r²SCAN predicts that LiGaSi2O6 (P21/c) has a formation energy of -2.7 eV/atom.
r²SCAN predicts that Ti2NbN (R-3m) has a formation energy of -1.0 eV/atom.
r²SCAN predicts that LaNb2Fe9 (R-3m) has a formation energy of 0.1 eV/atom.
r²SCAN predicts that Hf2VIr3 (R-3m) has a formation energy of -0.9 eV/atom.